Co$_{6}$Pd$_{3}$PtNi$_{6}$ in Fmm2 by PBEsol → ΔE$_{f}$ 0.03 eV atom⁻¹
Hf3TaAl2C2 in P3m1, Sc substituting for Hf (site 2 of 3), 1 in 12 by r2SCAN → lattice constant a 3.208 Å, unit-cell edge length c 14.28 Å, ⟨d$_{NN}$⟩ (dopant site, 3-fold coordination) 2.272 Å, relative change in volume per atom 0.296 %
Mg$_{2}$MnSe$_{3}$ in Imm2, (100) slab, 4.2 Å film by optPBE-vdW (remark: not the ground state; doubtful: it includes the strain energy of another functional's geometry) → surface energy per unit area 0.50 J/m²
Ba$_{2}$Y$_{2}$LiCuSe$_{6}$ in Pm by PBEsol → mean atomic volume 26.3 A^3/atom
Rb2Al2Se3S in Pm by HSE06 → mean atomic volume 35.3 A^3/atom
GeS$_{2}$ in P4$_{2}$/nmc, Ru$_{Ge}$ center, 1 in 8 by rev-vdW-DF2 (remark: doubtful) → energy of substitution 1.51 eV
CaRh2GaGe in P4/nmm, (100) surface, 6.2 Å film by PBEsol → work function 4.18 eV
TiGeO4 in P21212, neutral Ti-on-Ge antisite, 24-atom cell by HSE06 → mean outward relaxation of the nearest neighbours around the defect 0.037 Å, largest atomic shift in the host crystal 0.044 Å